DFT results

Calculations on N substituting for O in a sheet of SnO (5.56% N) with DFT (r2SCAN) yield an electron work function of 5.21 eV.

Calculations on In2GaAlTe4 in C2 with hybrid DFT (HSE06) yield a calculated minimum direct band gap of 1.168 eV and a direction-averaged hole mass m_h (harmonic mean) of 0.665 mₑ.

With DFT-PBEsol, we obtain for the (100) surface of CaTi2Ga4 in I4/mmm (6.8 Å film) an E_surf of 1.57 J m⁻².

Calculations on a (001) film of Ca2ScO3 (about 10 Å thick ({110} on the underlying cubic axes)) with DFT (r2SCAN) yield an electronic density of states near the Fermi level (within about 0.2 eV) of 0.274 states/eV per atom.